Simulation summary

Within DD-PBE0 on HSE06 geometries, Hg on Mg's site in MgO (space group Fm-3m) (charge +1, spin 1/2, about D4h symmetry, nucleus: Mg with 6 O at 2.06 to 2.14 Å, 3.03 Å from the atom with the most spin, mean of 4 alike) (remark: the isotropic part lacks core polarization) is found to have a ²⁵Mg Fermi contact term a_iso of 1.06 MHz and a ²⁵Mg axial hyperfine parameter b (A∥ = a + 2b) of 0.07 MHz.